Relaxed structures from a DFT study of the etch step *Y + *OH + HBr(g) → *Y-Br + H2O(g) (HBr turning OH into H2O; once the site has reacted with 1 HBr) on bare bixbyite Y2O3(111)

They can include metastable forms, forms that only their symmetry keeps from distorting, and reference structures, such as a clean host or a free molecule. Many lattices were held, and may come from another functional. Learned potentials proposed many of the starting structures, and made any amorphous part.

A slab (2 Br, 2 H, 72 O and 48 Y atoms), relaxed in r2SCAN+rVV10 with the first 40 atoms held:
124
Lattice="14.9658 0 0 -7.4829 12.9608 0 0 0 25" pbc="T T F"
O -0.028 6.558 6
O -1.793 9.699 6
O 1.81 9.658 6.001
O 3.585 6.307 6.317
O -3.818 6.697 6.316
O 0.222 12.912 6.317
O 9.199 3.11 6.449
O 7.665 6.412 6.45
O 10.955 0.029 6.457
O 5.573 3.434 6.451
O 2.027 3.454 6.459
O 9.457 9.473 6.458
Y -0.003 8.639 6.75
Y 7.278 2.026 6.811
Y 9.565 5.29 6.811
Y 5.596 5.64 6.811
Y -1.866 5.791 6.893
Y 3.394 8.45 6.894
Y -1.538 11.675 6.894
Y 11.103 2.109 7.04
Y 3.754 2.286 7.041
Y 1.62 5.534 7.039
Y 7.582 8.562 7.041
Y -3.504 8.785 7.039
Y 1.873 11.597 7.039
Y 0.318 2.337 7.259
Y -5.621 11.512 7.259
Y 5.294 12.068 7.259
O 1.976 0.774 7.368
O 13.301 1.325 7.368
O 7.161 10.857 7.368
O 5.379 0.816 7.641
O 11.563 4.25 7.64
O 5.496 7.889 7.642
O -0.355 4.382 7.806
O 3.86 10.463 7.806
O -3.515 11.071 7.805
O -1.696 7.598 8.076
O 1.743 7.694 8.076
O -0.058 10.624 8.076
O 7.544 2.292 8.974
O 5.674 5.274 8.977
O 9.206 5.404 8.977
O 11.002 1.897 9.216
O 3.626 2.487 9.215
O 7.82 8.572 9.213
O 1.999 5.135 9.371
O -4.059 8.651 9.356
O -5.809 11.654 9.442
O 2.039 12.137 9.356
O 5.516 12.152 9.438
O 0.279 2.103 9.452
Y 2.143 0.884 9.82
Y 5.592 1.33 9.829
Y 11.012 4.158 9.812
Y 5.849 7.443 9.804
Y 7.174 10.669 9.815
Y 13.121 1.392 9.872
Y -0.003 4.324 10.027
Y 7.477 4.32 10.016
Y -3.744 10.797 10.014
Y 3.731 10.805 10.021
Y 9.096 1.185 10.208
Y 3.943 4.479 10.227
Y 1.828 7.259 10.219
Y 9.383 7.295 10.228
Y -2.143 7.759 10.2
Y 0.3 10.932 10.215
O -0.291 6.535 10.609
O 2.005 9.463 10.634
O -1.709 9.941 10.571
O 12.95 3.488 10.709
O 5.459 9.45 10.673
O -3.446 12.947 10.681
O 11.333 6.148 10.825
O 3.963 6.74 10.826
O 7.158 0.071 10.852
O 9.275 3.383 11.05
O 5.751 3.242 11.057
O 7.404 6.358 11.061
O 13.17 0.873 12.027
O 1.692 1.061 11.957
O 7.504 11 11.965
O 0.347 4.263 12.245
O -3.983 10.54 12.23
O 3.722 11.153 12.235
O 9.499 0.789 12.336
O 3.392 4.388 12.398
O 9.58 7.833 12.4
O 0.267 10.7 12.543
O 1.652 7.353 12.709
O -1.992 7.861 12.665
Y -0.32 6.317 12.793
Y -1.864 10.084 12.762
Y 2.19 9.61 12.863
Y 5.61 9.932 12.912
Y -1.643 3.104 13.012
Y 11.207 6.358 13.001
Y 3.838 6.526 13.001
Y -3.947 12.823 12.995
Y 7.465 0.015 13.088
Y 9.02 9.938 13.133
Y 0.062 0.057 13.191
Y 11.417 0.205 13.222
Y 1.873 2.874 13.155
Y 9.345 3.017 13.22
Y 5.413 3.339 13.227
Y 7.678 6.61 13.229
O 4.037 8.604 13.533
O 7.304 2.21 13.573
O -2.035 5.184 13.587
O 9.377 5.215 13.589
O 5.76 5.526 13.586
O -1.956 12.127 13.57
O 3.813 1.946 13.721
O 11.356 2.349 13.736
O 7.256 8.701 13.709
O 0.027 2.074 14.032
O -5.704 11.924 14.015
O 5.719 11.925 14.232
H 5.742 11.695 15.171
Br 2.026 11.787 15.168
H 3.699 10.593 16.357
Br 4.884 9.974 16.909

A slab (2 Br, 2 H, 72 O and 48 Y atoms), relaxed in r2SCAN+rVV10 with the first 40 atoms held:
124
Lattice="14.9658 0 0 -7.4829 12.9608 0 0 0 25" pbc="T T F"
O -0.028 6.558 6
O -1.793 9.699 6
O 1.81 9.658 6.001
O 3.585 6.307 6.317
O -3.818 6.697 6.316
O 0.222 12.912 6.317
O 9.199 3.11 6.449
O 7.665 6.412 6.45
O 10.955 0.029 6.457
O 5.573 3.434 6.451
O 2.027 3.454 6.459
O 9.457 9.473 6.458
Y -0.003 8.639 6.75
Y 7.278 2.026 6.811
Y 9.565 5.29 6.811
Y 5.596 5.64 6.811
Y -1.866 5.791 6.893
Y 3.394 8.45 6.894
Y -1.538 11.675 6.894
Y 11.103 2.109 7.04
Y 3.754 2.286 7.041
Y 1.62 5.534 7.039
Y 7.582 8.562 7.041
Y -3.504 8.785 7.039
Y 1.873 11.597 7.039
Y 0.318 2.337 7.259
Y -5.621 11.512 7.259
Y 5.294 12.068 7.259
O 1.976 0.774 7.368
O 13.301 1.325 7.368
O 7.161 10.857 7.368
O 5.379 0.816 7.641
O 11.563 4.25 7.64
O 5.496 7.889 7.642
O -0.355 4.382 7.806
O 3.86 10.463 7.806
O -3.515 11.071 7.805
O -1.696 7.598 8.076
O 1.743 7.694 8.076
O -0.058 10.624 8.076
O 7.542 2.294 8.965
O 5.671 5.274 8.971
O 9.207 5.404 8.971
O 11.01 1.894 9.22
O 3.626 2.487 9.21
O 7.816 8.576 9.212
O -4.06 8.652 9.347
O 1.992 5.133 9.378
O -5.814 11.652 9.445
O 2.046 12.134 9.357
O 5.52 12.152 9.447
O 0.274 2.095 9.459
Y 2.149 0.884 9.802
Y 5.597 1.328 9.826
Y 11.022 4.158 9.817
Y 5.848 7.435 9.796
Y 7.173 10.669 9.816
Y 13.119 1.391 9.913
Y -0.014 4.316 10.044
Y 7.48 4.321 10.003
Y -3.741 10.792 10.011
Y 3.733 10.809 10.027
Y 9.091 1.188 10.188
Y 3.943 4.48 10.214
Y 1.826 7.263 10.221
Y 9.382 7.296 10.214
Y -2.144 7.759 10.196
Y 0.301 10.931 10.216
O -0.291 6.531 10.61
O 2.021 9.469 10.65
O -1.709 9.939 10.561
O 12.945 3.477 10.735
O 5.457 9.439 10.665
O -3.444 12.945 10.671
O 7.159 0.068 10.838
O 11.327 6.156 10.812
O 3.961 6.74 10.822
O 5.755 3.243 11.045
O 9.272 3.389 11.038
O 7.402 6.353 11.049
O 1.707 1.073 11.938
O 7.477 11.002 11.986
O 13.165 0.858 12.095
O -3.981 10.532 12.221
O 9.489 0.804 12.305
O 0.343 4.256 12.274
O 3.763 11.149 12.267
O 3.402 4.386 12.381
O 9.571 7.844 12.378
O 0.263 10.69 12.519
O 1.65 7.36 12.708
O -1.995 7.87 12.657
Y -0.327 6.324 12.792
Y -1.86 10.081 12.754
Y 2.188 9.618 12.886
Y 5.609 9.862 12.887
Y 11.196 6.378 12.987
Y 3.826 6.514 12.995
Y -3.921 12.821 12.979
Y 7.467 0.011 13.097
Y 0.126 0.07 13.148
Y 1.908 2.882 13.143
Y -1.642 3.119 13.126
Y 9.023 9.935 13.135
Y 11.34 0.221 13.23
Y 9.326 3.034 13.209
Y 5.425 3.342 13.214
Y 7.675 6.599 13.215
O -2.06 5.21 13.516
O 4.034 8.582 13.537
O 7.303 2.213 13.563
O 9.374 5.222 13.585
O 5.756 5.526 13.579
O -1.95 12.121 13.567
O 3.835 1.946 13.705
O 7.26 8.679 13.688
O 11.311 2.345 13.771
O -5.669 11.927 13.983
O 0.119 2.037 14.068
Br 1.897 11.849 15.112
Br 5.741 11.86 15.081
H -0.909 2.454 15.518
O -1.621 3.112 15.68
H 12.519 2.62 15.771

A slab (2 Br, 2 H, 72 O and 48 Y atoms), relaxed in r2SCAN+rVV10 with the first 40 atoms held:
124
Lattice="14.9658 0 0 -7.4829 12.9608 0 0 0 25" pbc="T T F"
O -0.028 6.558 6
O -1.793 9.699 6
O 1.81 9.658 6.001
O 3.585 6.307 6.317
O -3.818 6.697 6.316
O 0.222 12.912 6.317
O 9.199 3.11 6.449
O 7.665 6.412 6.45
O 10.955 0.029 6.457
O 5.573 3.434 6.451
O 2.027 3.454 6.459
O 9.457 9.473 6.458
Y -0.003 8.639 6.75
Y 7.278 2.026 6.811
Y 9.565 5.29 6.811
Y 5.596 5.64 6.811
Y -1.866 5.791 6.893
Y 3.394 8.45 6.894
Y -1.538 11.675 6.894
Y 11.103 2.109 7.04
Y 3.754 2.286 7.041
Y 1.62 5.534 7.039
Y 7.582 8.562 7.041
Y -3.504 8.785 7.039
Y 1.873 11.597 7.039
Y 0.318 2.337 7.259
Y -5.621 11.512 7.259
Y 5.294 12.068 7.259
O 1.976 0.774 7.368
O 13.301 1.325 7.368
O 7.161 10.857 7.368
O 5.379 0.816 7.641
O 11.563 4.25 7.64
O 5.496 7.889 7.642
O -0.355 4.382 7.806
O 3.86 10.463 7.806
O -3.515 11.071 7.805
O -1.696 7.598 8.076
O 1.743 7.694 8.076
O -0.058 10.624 8.076
O 7.544 2.292 8.973
O 5.674 5.275 8.977
O 9.207 5.404 8.977
O 11.003 1.898 9.216
O 3.625 2.487 9.214
O 7.82 8.572 9.214
O 1.999 5.135 9.371
O -4.058 8.652 9.356
O -5.809 11.654 9.442
O 2.039 12.136 9.357
O 5.516 12.152 9.439
O 0.279 2.103 9.452
Y 2.143 0.884 9.821
Y 5.593 1.33 9.828
Y 11.012 4.159 9.812
Y 5.849 7.443 9.804
Y 7.174 10.669 9.815
Y 13.121 1.392 9.872
Y -0.003 4.324 10.028
Y 7.478 4.32 10.015
Y -3.743 10.797 10.015
Y 3.731 10.805 10.021
Y 9.097 1.184 10.208
Y 3.943 4.479 10.226
Y 1.828 7.259 10.218
Y 9.383 7.296 10.227
Y -2.143 7.76 10.199
Y 0.301 10.931 10.217
O -0.29 6.536 10.609
O 2.006 9.462 10.636
O -1.709 9.941 10.572
O -2.016 3.489 10.709
O 5.459 9.45 10.673
O -3.446 12.948 10.682
O 11.333 6.148 10.825
O 3.962 6.74 10.825
O 7.158 0.071 10.85
O 9.275 3.384 11.05
O 5.751 3.242 11.057
O 7.404 6.358 11.061
O 13.17 0.874 12.027
O 1.692 1.061 11.957
O 7.503 11.001 11.965
O 0.347 4.265 12.246
O -3.983 10.541 12.231
O 3.721 11.152 12.236
O 9.499 0.79 12.335
O 3.392 4.388 12.396
O 9.581 7.834 12.399
O 0.268 10.7 12.544
O 1.654 7.352 12.711
O -1.993 7.861 12.667
Y -0.32 6.318 12.793
Y -1.863 10.085 12.763
Y 2.191 9.609 12.866
Y 5.61 9.933 12.912
Y -1.643 3.105 13.013
Y 11.207 6.358 13
Y 3.837 6.526 13
Y -3.948 12.823 12.996
Y 7.464 0.018 13.087
Y 9.02 9.938 13.132
Y 0.062 0.057 13.194
Y 11.417 0.207 13.221
Y 1.873 2.874 13.155
Y 9.345 3.019 13.22
Y 5.411 3.339 13.227
Y 7.677 6.611 13.229
O 4.04 8.604 13.538
O 7.303 2.21 13.572
O -2.035 5.185 13.589
O 9.376 5.216 13.591
O 5.76 5.526 13.586
O -1.956 12.128 13.57
O 3.811 1.947 13.725
O 11.355 2.35 13.737
O 7.256 8.701 13.709
O 0.027 2.075 14.032
O -5.705 11.923 14.016
O 5.717 11.923 14.232
H 5.736 11.706 15.175
Br 2.015 11.792 15.165
H 3.682 10.782 16.448
Br 4.869 10.231 17.071

A slab (2 Br, 2 H, 72 O and 48 Y atoms), relaxed in r2SCAN+rVV10 with the first 40 atoms held:
124
Lattice="14.9658 0 0 -7.4829 12.9608 0 0 0 25" pbc="T T F"
O -0.028 6.558 6
O -1.793 9.699 6
O 1.81 9.658 6.001
O 3.585 6.307 6.317
O -3.818 6.697 6.316
O 0.222 12.912 6.317
O 9.199 3.11 6.449
O 7.665 6.412 6.45
O 10.955 0.029 6.457
O 5.573 3.434 6.451
O 2.027 3.454 6.459
O 9.457 9.473 6.458
Y -0.003 8.639 6.75
Y 7.278 2.026 6.811
Y 9.565 5.29 6.811
Y 5.596 5.64 6.811
Y -1.866 5.791 6.893
Y 3.394 8.45 6.894
Y -1.538 11.675 6.894
Y 11.103 2.109 7.04
Y 3.754 2.286 7.041
Y 1.62 5.534 7.039
Y 7.582 8.562 7.041
Y -3.504 8.785 7.039
Y 1.873 11.597 7.039
Y 0.318 2.337 7.259
Y -5.621 11.512 7.259
Y 5.294 12.068 7.259
O 1.976 0.774 7.368
O 13.301 1.325 7.368
O 7.161 10.857 7.368
O 5.379 0.816 7.641
O 11.563 4.25 7.64
O 5.496 7.889 7.642
O -0.355 4.382 7.806
O 3.86 10.463 7.806
O -3.515 11.071 7.805
O -1.696 7.598 8.076
O 1.743 7.694 8.076
O -0.058 10.624 8.076
O 7.544 2.292 8.974
O 5.674 5.275 8.977
O 9.207 5.404 8.977
O 11.003 1.898 9.216
O 3.625 2.486 9.214
O 7.82 8.572 9.214
O 1.999 5.135 9.371
O -4.058 8.652 9.356
O -5.809 11.654 9.442
O 2.039 12.136 9.357
O 5.516 12.152 9.439
O 0.279 2.103 9.452
Y 2.143 0.884 9.82
Y 5.593 1.33 9.828
Y 11.012 4.159 9.812
Y 5.849 7.443 9.804
Y 7.174 10.669 9.816
Y 13.121 1.392 9.872
Y -0.004 4.324 10.028
Y 7.477 4.32 10.015
Y -3.743 10.797 10.015
Y 3.732 10.805 10.022
Y 9.097 1.185 10.207
Y 3.943 4.479 10.225
Y 1.827 7.259 10.218
Y 9.383 7.296 10.228
Y -2.143 7.76 10.199
Y 0.301 10.932 10.217
O -0.291 6.536 10.609
O 2.006 9.462 10.636
O -1.709 9.942 10.572
O 12.95 3.489 10.71
O 5.459 9.45 10.674
O -3.446 12.948 10.682
O 11.333 6.148 10.825
O 3.962 6.74 10.825
O 7.158 0.071 10.85
O 9.275 3.383 11.05
O 5.75 3.242 11.057
O 7.404 6.358 11.061
O 13.17 0.874 12.027
O 1.692 1.061 11.957
O 7.504 11 11.965
O 0.347 4.264 12.246
O -3.982 10.541 12.231
O 3.722 11.152 12.236
O 9.499 0.791 12.334
O 3.393 4.387 12.396
O 9.58 7.834 12.399
O 0.268 10.7 12.543
O 1.653 7.351 12.712
O -1.993 7.862 12.667
Y -0.32 6.318 12.793
Y -1.863 10.085 12.763
Y 2.192 9.609 12.865
Y 5.61 9.932 12.914
Y -1.643 3.105 13.013
Y 11.207 6.358 13
Y 3.837 6.525 12.999
Y -3.948 12.823 12.996
Y 7.465 0.017 13.088
Y 9.02 9.938 13.133
Y 0.062 0.057 13.193
Y 11.417 0.207 13.222
Y 1.873 2.874 13.155
Y 9.345 3.018 13.221
Y 5.412 3.339 13.227
Y 7.678 6.61 13.229
O 4.04 8.603 13.536
O 7.304 2.21 13.575
O -2.035 5.185 13.59
O 9.377 5.216 13.594
O 5.759 5.526 13.588
O -1.956 12.128 13.571
O 3.811 1.947 13.726
O 11.356 2.349 13.739
O 7.257 8.701 13.711
O 0.027 2.075 14.032
O -5.705 11.923 14.017
O 5.718 11.925 14.232
H 5.74 11.704 15.174
Br 2.016 11.796 15.164
H 3.685 10.768 16.438
Br 4.87 10.189 17.036

A slab (2 Br, 71 O and 48 Y atoms), relaxed in r2SCAN+rVV10 with the first 40 atoms held:
121
Lattice="14.9658 0 0 -7.4829 12.9608 0 0 0 25" pbc="T T F"
O -0.028 6.558 6
O -1.793 9.699 6
O 1.81 9.658 6.001
O 3.585 6.307 6.317
O -3.818 6.697 6.316
O 0.222 12.912 6.317
O 9.199 3.11 6.449
O 7.665 6.412 6.45
O 10.955 0.029 6.457
O 5.573 3.434 6.451
O 2.027 3.454 6.459
O 9.457 9.473 6.458
Y -0.003 8.639 6.75
Y 7.278 2.026 6.811
Y 9.565 5.29 6.811
Y 5.596 5.64 6.811
Y -1.866 5.791 6.893
Y 3.394 8.45 6.894
Y -1.538 11.675 6.894
Y 11.103 2.109 7.04
Y 3.754 2.286 7.041
Y 1.62 5.534 7.039
Y 7.582 8.562 7.041
Y -3.504 8.785 7.039
Y 1.873 11.597 7.039
Y 0.318 2.337 7.259
Y -5.621 11.512 7.259
Y 5.294 12.068 7.259
O 1.976 0.774 7.368
O 13.301 1.325 7.368
O 7.161 10.857 7.368
O 5.379 0.816 7.641
O 11.563 4.25 7.64
O 5.496 7.889 7.642
O -0.355 4.382 7.806
O 3.86 10.463 7.806
O -3.515 11.071 7.805
O -1.696 7.598 8.076
O 1.743 7.694 8.076
O -0.058 10.624 8.076
O 7.55 2.279 8.971
O 5.674 5.267 8.969
O 9.207 5.387 8.973
O 11 1.891 9.221
O 3.625 2.49 9.206
O 7.808 8.583 9.216
O -4.049 8.662 9.348
O 0.28 2.095 9.442
O 2.011 5.122 9.356
O -5.816 11.659 9.449
O 2.036 12.128 9.378
O 5.513 12.144 9.451
Y 2.144 0.881 9.806
Y 5.576 1.339 9.808
Y 13.127 1.398 9.844
Y 11.018 4.187 9.833
Y 5.856 7.435 9.796
Y 7.19 10.667 9.87
Y 0 4.318 10.018
Y 7.481 4.322 10.007
Y -3.733 10.793 10.028
Y 3.734 10.807 10.024
Y 9.092 1.188 10.198
Y 3.95 4.476 10.217
Y 1.828 7.228 10.2
Y 9.393 7.3 10.22
Y -2.139 7.759 10.215
Y 0.271 10.914 10.225
O -0.273 6.509 10.565
O 1.983 9.458 10.628
O -1.707 9.967 10.636
O 4.034 0.004 10.669
O 12.957 3.476 10.702
O 5.44 9.437 10.688
O 7.138 0.062 10.818
O 11.324 6.167 10.849
O 3.968 6.735 10.82
O 9.271 3.364 11.047
O 7.39 6.338 11.044
O 5.752 3.234 11.052
O 1.683 1.076 11.943
O 13.171 0.857 12.011
O 7.456 10.996 12.047
O 0.344 4.257 12.231
O -4.016 10.568 12.211
O 9.515 7.85 12.328
O 3.706 11.142 12.298
O 9.45 0.755 12.371
O 3.389 4.385 12.383
O -1.907 7.842 12.524
O 1.661 7.322 12.667
O 0.305 10.734 12.709
Y -0.329 6.314 12.762
Y 2.171 9.528 12.804
Y 5.618 9.848 12.912
Y -1.956 10.045 12.884
Y 7.356 0.06 12.997
Y -1.644 3.144 13.007
Y 3.844 6.501 12.992
Y -3.966 12.832 12.979
Y 11.42 0.274 13.106
Y -3.754 6.504 13.106
Y 0.114 0.072 13.17
Y 1.869 2.888 13.155
Y 9.332 3.07 13.218
Y 5.402 3.348 13.222
Y 7.692 6.608 13.212
Y 9.092 9.89 13.282
O 7.297 2.23 13.58
O -2.051 5.209 13.566
O 9.394 5.239 13.576
O 5.759 5.521 13.575
O 4.008 8.576 13.565
O -1.99 12.145 13.559
O 3.806 1.959 13.715
O 11.337 2.366 13.693
O 7.243 8.671 13.72
O 0.019 2.092 14.008
O -5.699 11.972 14.006
Br -3.731 8.768 15.122
Br 5.556 11.899 15.086
